As2 Pd8 Si1 [#12]; DFT (r2SCAN); spectral width of the hyperbolic regime 0.00 eV; interband ε<sub>2</sub> averaged over 800–2500 nm 32
Cu5 In1 Sc12 [#71]; DFT (r2SCAN); spectral width of the hyperbolic regime 0.00 eV; interband ε<sub>2</sub> averaged over 800–2500 nm 42
In3 La3 Pt2 Rh1 [#189]; DFT (r2SCAN); spectral width of the hyperbolic regime 0.00 eV; interband ε<sub>2</sub> averaged over 800–2500 nm 30
Rh4 Sn4 Y3 [#71]; DFT (r2SCAN); spectral width of the hyperbolic regime 0.00 eV; interband ε<sub>2</sub> averaged over 800–2500 nm 36
Y2IrPd [P4/mmm]; DFT (r2SCAN); spectral width of the hyperbolic regime 0.00 eV; interband ε<sub>2</sub> averaged over 800–2500 nm 29
Al6 La1 Y5 [#71]; DFT (r2SCAN); spectral width of the hyperbolic regime 0.00 eV; interband ε<sub>2</sub> averaged over 800–2500 nm 24
Al1 Au4 Ca1 Ga2 [#166]; DFT (r2SCAN); spectral width of the hyperbolic regime 0.00 eV; interband ε<sub>2</sub> averaged over 800–2500 nm 50
La3 Zn1 [#123]; DFT (r2SCAN); spectral width of the hyperbolic regime 0.00 eV; interband ε<sub>2</sub> averaged over 800–2500 nm 42
Al3 Mg1 Rh1 [#62]; DFT (r2SCAN); spectral width of the hyperbolic regime 0.00 eV; interband ε<sub>2</sub> averaged over 800–2500 nm 53
Cu1 Mg14 Sn1 [#187]; DFT (r2SCAN); spectral width of the hyperbolic regime 0.00 eV; interband ε<sub>2</sub> averaged over 800–2500 nm 80
Lu3Tl5 [Cmcm]; DFT (r2SCAN); spectral width of the hyperbolic regime 0.00 eV; interband ε<sub>2</sub> averaged over 800–2500 nm 54
Ni2 Rh2 Ru1 [#164]; DFT (r2SCAN); spectral width of the hyperbolic regime 0.00 eV; interband ε<sub>2</sub> averaged over 800–2500 nm 98
Ag1 Au4 Ga3 Sr2 [#115]; DFT (r2SCAN); spectral width of the hyperbolic regime 0.00 eV; interband ε<sub>2</sub> averaged over 800–2500 nm 33
La3Pd2Au4 [C2/m]; DFT (r2SCAN); spectral width of the hyperbolic regime 0.00 eV; interband ε<sub>2</sub> averaged over 800–2500 nm 28
Se7 Y4 [#111]; DFT (r2SCAN); spectral width of the hyperbolic regime 1.30 eV; interband ε<sub>2</sub> averaged over 800–2500 nm 0.58
Au3 Ba2 Zn2 [#63]; DFT (r2SCAN); spectral width of the hyperbolic regime 0.00 eV; interband ε<sub>2</sub> averaged over 800–2500 nm 38
Ag1 Ca2 Pd3 Sn4 [#115]; DFT (r2SCAN); spectral width of the hyperbolic regime 0.00 eV; interband ε<sub>2</sub> averaged over 800–2500 nm 30
Cu1 Rh1 Sr1 [#74]; DFT (r2SCAN); spectral width of the hyperbolic regime 0.00 eV; interband ε<sub>2</sub> averaged over 800–2500 nm 33
Ag1 Ga4 La2 Ni3 [#115]; DFT (r2SCAN); spectral width of the hyperbolic regime 0.00 eV; interband ε<sub>2</sub> averaged over 800–2500 nm 38
LaNi2Ge3 [I4/mmm]; DFT (r2SCAN); spectral width of the hyperbolic regime 0.00 eV; interband ε<sub>2</sub> averaged over 800–2500 nm 35
Ni6 P2 Sb4 Sr3 [#71]; DFT (r2SCAN); spectral width of the hyperbolic regime 0.00 eV; interband ε<sub>2</sub> averaged over 800–2500 nm 26
Cl1 Hg1 In1 [#139]; r2SCAN+rVV10; spectral width of the hyperbolic regime 0.35 eV; interband ε<sub>2</sub> averaged over 800–2500 nm 0.33
CaPtAl2 [R3m]; DFT (r2SCAN); spectral width of the hyperbolic regime 0.00 eV; interband ε<sub>2</sub> averaged over 800–2500 nm 21
Ag6 Ga2 Sr1 [#123]; DFT (r2SCAN); spectral width of the hyperbolic regime 0.00 eV; interband ε<sub>2</sub> averaged over 800–2500 nm 48
MgPd2In2 [P-3m1]; DFT (r2SCAN); spectral width of the hyperbolic regime 0.00 eV; interband ε<sub>2</sub> averaged over 800–2500 nm 13
Mo1 Ru3 [#25]; DFT (r2SCAN); spectral width of the hyperbolic regime 0.00 eV; interband ε<sub>2</sub> averaged over 800–2500 nm 61
Cu2 La3 Zn7 [#166]; DFT (r2SCAN); spectral width of the hyperbolic regime 0.00 eV; interband ε<sub>2</sub> averaged over 800–2500 nm 59
As2 Ir2 K1 [#139]; DFT (r2SCAN); spectral width of the hyperbolic regime 0.21 eV; interband ε<sub>2</sub> averaged over 800–2500 nm 3.4
Cu1 Zn5 [#38]; DFT (r2SCAN); spectral width of the hyperbolic regime 0.00 eV; interband ε<sub>2</sub> averaged over 800–2500 nm 16
Au3 Cu1 Zn4 [#166]; DFT (r2SCAN); spectral width of the hyperbolic regime 0.00 eV; interband ε<sub>2</sub> averaged over 800–2500 nm 16
ZrZn4 [Imma]; DFT (r2SCAN); spectral width of the hyperbolic regime 0.00 eV; interband ε<sub>2</sub> averaged over 800–2500 nm 33
Pr2Ni2Sn [Immm]; DFT (r2SCAN); spectral width of the hyperbolic regime 0.00 eV; interband ε<sub>2</sub> averaged over 800–2500 nm 35